Simulation summary

compound	space group	theory	remark	result	lab value
PbTiO3	P21/m	SCAN	doubtful: it includes the strain energy of another functional's geometry	formation energy from the elements -2.58 eV atom⁻¹	PbTiO3 (tetragonal, P4mm): formation enthalpy = -1145.2 kJ/mol (298 K)
hexagonal W₄TiN₅	P6̄m2, hexagonal	HSE06	-	electronic DOS in a window of about ±0.2 eV centered on the Fermi energy 0.317 states/eV per atom	-